Crystal & System & Method & Remark & Result \\
\hline
reaction Mo((CH3)3CN)2(N(CH3)2)* → Mo((CH3)3CN)2* + N(CH3)2* on Si-terminated Mo5Si3(110) & - & r²SCAN+rVV10//rev-vdW-DF2 & this method puts whole depositions too far uphill & reaction energy for separately adsorbed reactants and products -1.51 eV \\
reaction AlCl* + H* → Al* + HCl* on Al/Cu-terminated θ-CuAl2(101) & - & r²SCAN+rVV10//rev-vdW-DF2 & this method puts whole depositions too far uphill & reaction energy for separately adsorbed reactants and products 1.74 eV \\
reaction Ir(MeCp)(cod)* → Ir(cyclo[CCH2CH2CHCHCH2CH2CH])(MeCp)* + H* on Ir(100) & cod: 1,5-cyclooctadiene & RPBE//rev-vdW-DF2 & this method puts whole depositions too far uphill; an adsorbate's ring lies on the surface, and has nearly left its metal & reaction energy for separately adsorbed reactants and products -2.00 eV \\
reaction Cu(P(CH3)3)(Cp)* + O* → Cu(P(CH3)3)* + cyclo[CH(O)CHCHCHCH]* on Cu(111) & - & rev-vdW-DF2 & this method puts whole depositions too far uphill & reaction energy for separately adsorbed reactants and products 0.36 eV \\
CH$_{3}$C(CH)CH$_{3}$(ads) → CH$_{3}$C(C)CH$_{3}$(ads) + H(ads) on Al-terminated D023-ZrAl$_{3}$(110) & - & rev-vdW-DF2 & not checked against measurements & reaction energy for separately adsorbed reactants and products 0.29 eV \\
bare Ge(111), with adatoms and rest atoms (2×2) & etch step F2(g) → 2 F (each on 1 Ge) (F2 breaking its F-F bond), 1.66 nm² cell & rev-vdW-DF2//r²SCAN+rVV10 & not checked against measurements & product energy minus the sum of the isolated reactant energies -6.71 eV \\
the reaction Si3H8* → SiH3SiH2* + SiH3* on Si-terminated IrSi(011) (axes b < a < c) precovered with 5.1 F per nm² & 1.57 nm² cell & r²SCAN+rVV10//rev-vdW-DF2 & not checked against measurements; an adsorbed state may be short-lived; it may split as it lands; a bond is so stretched that an adsorbate may be little more than its pieces & reaction energy for separately adsorbed reactants and products -3.33 eV \\
amorphous TeO2 & reaction Te-O + HF → Te-F + H-O of one molecule with one Te-O bond, at one 1.91 Å bond picked as typical, with the attacked Te bonded to 3 O, and the leaving O to 2 Te at an angle of 131° to the bond & r²SCAN on r²SCAN+rVV10 geometries & the same calculation in r2SCAN+rVV10 missed its lab check on reaction energies; a learned potential made the glass; the molecule splits at another bond first; the attacked bond doesn't fully break & reaction energy ΔE referenced to the isolated molecule and the bare glass, negative if favorable -0.07 eV \\
CH$_{2}$C(O)O* + O* → CHC(O)O* + OH* step on the (111) surface of Pt & - & rev-vdW-DF2 & not checked against measurements & reaction energy for separately adsorbed reactants and products -0.02 eV \\
reaction Me-amd* → CH3NC(CH3)NCH2* + H* on Al/Cu-terminated η2-CuAl(001) (axes b < c < a) & Me-amd: N,N'-dimethylacetamidinate & optB88-vdW//rev-vdW-DF2 & not checked against measurements & reaction energy for separately adsorbed reactants and products 0.09 eV \\
dissociation of adsorbed NH$_{2}$NH into adsorbed NHNH and H on Rh(100) & - & r²SCAN+rVV10//rev-vdW-DF2 & not checked against measurements & reaction energy for separately adsorbed reactants and products -0.84 eV \\
Langmuir–Hinshelwood step Ni(tmeda)Cl$_{2}$* + Zn* → Ni(tmeda)Cl* + ZnCl* on Ni(111) & tmeda: tetramethylethylenediamine & r²SCAN+rVV10//rev-vdW-DF2 & this method puts whole depositions too far uphill & reaction energy for separately adsorbed reactants and products -0.82 eV \\
reaction Hf(CH3O)(MeCp)2(CH3)(NH)* → Hf(CH3O)(MeCp)2(NH)* + CH3* on Hf/N-terminated HfN(100) & - & RPBE//rev-vdW-DF2 & this method puts whole depositions too far uphill & reaction energy for separately adsorbed reactants and products -0.51 eV \\
the reaction HI* → H* + I* on Ru(0001) precovered with 1.3 hfac per nm² & 1.59 nm² cell, hfac: hexafluoroacetylacetonate & r²SCAN+rVV10//rev-vdW-DF2 & not checked against measurements & reaction energy for separately adsorbed reactants and products -2.40 eV \\
hydroxylated monoclinic HfO$_{2}$(-111) with 2.3 terminal and 2.3 bridging OH/nm² & reaction O-SiH2(NEt2)* + H2O → O-SiH2(OH)* + HNEt2 (co-reactant's ligand exchange; following O-H* + SiH2(NEt2)2 → O-SiH2(NEt2)* + HNEt2; the grafted Si is bonded to one O of the surface), 1.31 nm² cell & RPBE//r²SCAN+rVV10 & not checked against measurements; the by-product is still bonded & E(adsorbed products) − E(separated reactants), before desorption -0.27 eV; ΔE$_{des}$ of the gaseous product -1.01 eV \\
reaction HfCpCl3* + SiH3* → HfCpCl2* + SiH3Cl* on Si-terminated HfSi(210) (axes b < c < a) & - & optB88-vdW//rev-vdW-DF2 & this method puts whole depositions too far uphill & reaction energy for separately adsorbed reactants and products 0.14 eV \\
reaction Ni(tmeda)Cl2* → Ni(tmeda)Cl* + Cl* on Al-terminated Ni2Al3(10-11) & tmeda: tetramethylethylenediamine & r²SCAN+rVV10//rev-vdW-DF2 & this method puts whole depositions too far uphill; may be bound too weakly, as this method favours another spin & reaction energy for separately adsorbed reactants and products -0.63 eV \\
porous carbon-doped oxide (SiCOH) with a methyl-to-silicon ratio of 2:3 (Si$_{27}$C$_{18}$O$_{45}$H$_{54}$ supercell) & reaction Si-O + CH3OH → Si-OCH3 + H-O of one molecule with one Si-O bond, at one 1.61 Å bond picked for a low transition state, with the attacked Si bonded to 4 O, and the leaving O to 2 Si at an angle of 148° to the bond & r²SCAN+rVV10 & this method missed its lab check on reaction energies; the glass is a bond-switching model & reaction energy ΔE referenced to the isolated molecule and the bare glass, negative if favorable -0.27 eV \\
loss of one H atom from adsorbed CHCHNH to the surface, forming CHCHN* and H*, on Al-terminated NiAl(100) & - & optB88-vdW//rev-vdW-DF2 & not checked against measurements & reaction energy for separately adsorbed reactants and products -0.30 eV \\
β-Si3N4(0001) with 6.0 NH2 and 6.0 NH per nm² & etch step (*N)2(*NH)Si(SH) + HCl(g) → (*N)2(*NH)SiCl + H2S(g) (HCl replacing SH), 1.50 nm² cell & HSE06-D3(BJ)//r²SCAN+rVV10 with a ωB97M-V cluster correction & not checked against measurements & E$_{rxn}$ (non-interacting products minus non-interacting reactants) -0.35 eV; reaction energy ΔE$_{r}$ (free reactants to adsorbed products, desorption excluded) -0.65 eV; E$_{des}$ of the gaseous product 0.30 eV \\
the reaction AlH2(acac)* → AlH(acac)* + H* on Al/Ru-terminated RuAl(110) & acac: acetylacetonate & RPBE//rev-vdW-DF2 & this method puts whole depositions too far uphill & reaction energy for separately adsorbed reactants and products 0.18 eV \\
the reaction N2H4* + Br* → NH2NH* + HBr* on Mo/N-terminated β-Mo2N(001) & - & r²SCAN+rVV10//rev-vdW-DF2 & not checked against measurements & reaction energy for separately adsorbed reactants and products 1.67 eV \\
hydroxylated wurtzite ZnO(0001), with 5.6 bridging OH per nm² & reaction OH* + N2H4 → NHNH2* + H2O (surface group's replacement), 1.08 nm² cell & rev-vdW-DF2//r²SCAN+rVV10 & not checked against measurements; the polar slab has an unscreened field & reaction energy ΔE, separated reactants → separated products, at the most favorable site found -0.42 eV \\
non-crystalline GeS$_{2}$ & reaction Ge-S + H2S → Ge-SH + H-S of one molecule with one Ge-S bond, at one 2.15 Å bond picked for a low transition state, with the attacked Ge bonded to 3 S, and the leaving S to 2 Ge at an angle of 105° to the bond & r²SCAN+rVV10 & this method missed its lab check on reaction energies; a learned potential made the glass; the attacked bond doesn't fully break & reaction energy ΔE referenced to the isolated molecule and the bare glass, negative if favorable -0.93 eV \\
reaction TiCpCl3* → Ti(cyclo[CCHCHCHCH])Cl3* + H* on Si/Ti-terminated C54-TiSi2(131) (axes a < b < c) & - & r²SCAN+rVV10//rev-vdW-DF2 & this method puts whole depositions too far uphill; an adsorbate's ring lies on the surface, and has nearly left its metal; close to its periodic image, so may depend on the cell's size & reaction energy for separately adsorbed reactants and products -0.06 eV \\
the reaction HCOOH* → HCOO* + H* on Mo(110) precovered with 3.6 PF3 per nm² & 1.12 nm² cell & RPBE//rev-vdW-DF2 & not checked against measurements & reaction energy for separately adsorbed reactants and products -1.14 eV \\
bare TiN(100) surface & etch step *NH2 + *NH → *N + NH3(g) (NH3 forming from NH2 and a neighbouring NH; once the site has reacted with 3 HBr), 1.16 nm² cell & rev-vdW-DF2//r²SCAN+rVV10 & not checked against measurements; other bonds change too; the initial surface may have a lower form; the reference surface relaxed to a lower form & ΔE to separated products, best site found -0.08 eV \\
the reaction SiH3CH3* → SiH2CH3* + H* on Si-terminated PtSi(011) (axes b < a < c) precovered with 6.3 Cl per nm² & 1.58 nm² cell & optB88-vdW//rev-vdW-DF2 & not checked against measurements; the surface itself rearranges & reaction energy for separately adsorbed reactants and products 0.05 eV \\
reaction SiCH3* → CH3* + Si* on Mo/Si-terminated tetragonal MoSi2(110) & - & r²SCAN+rVV10//rev-vdW-DF2 & not checked against measurements & reaction energy for separately adsorbed reactants and products 0.52 eV \\
elementary step cyclo[C(CH$_{3}$)(SiH)CHCHCHCH]* → cyclo[C(CH$_{3}$)(Si)CHCHCHCH]* + H* on ZrSi$_{2}$(021) with Si termination (lattice setting c < a < b) & - & r²SCAN+rVV10//rev-vdW-DF2 & not checked against measurements & reaction energy for separately adsorbed reactants and products -0.55 eV \\
borophosphosilicate glass with three B and two P to 14 Si (modelled as Si28B6P4O75) & reaction P-O + H2S → P-SH + H-O of one molecule with one P-O bond, at one 1.57 Å bond picked as typical, with the attacked P bonded to 4 O, and the leaving O to 1 P and 1 Si at an angle of 123° to the bond & r²SCAN on r²SCAN+rVV10 geometries & the same calculation in r2SCAN+rVV10 missed its lab check on reaction energies; the glass is a bond-switching model & reaction energy ΔE referenced to the isolated molecule and the bare glass, negative if favorable 0.95 eV \\
OH-terminated amorphous Al$_{2}$O$_{3}$ (7.2 OH/nm²) & reaction O-H* + WF6 → O-WF5* + HF (first ligand exchange), 1.11 nm² cell & r²SCAN+rVV10 & not checked against measurements; one patch of a glass that a learned potential made & reaction energy ΔE, separated reactants → separated products, at the most favorable site found -0.97 eV \\